Calculations on a C atom (in a molecule with no bond to the surface; bonded to 3 H and C; 1.5 Å above the adsorbate-free surface's top heavy atom) of intact adsorbed (3-aminopropyl)triethoxysilane on CH₃-terminated amorphous SiO₂ (4.1 Si-CH₃ nm⁻²) (coverage = 0.69/nm2) with HSE06 ΔSCF on r2SCAN+rVV10 geometries (remark: not checked against measurements; one small patch, and a learned potential made the glass) yield a core-level C 1s binding-energy shift (relative to C bonded to 3 H and C in gaseous APTES) of -0.71 eV.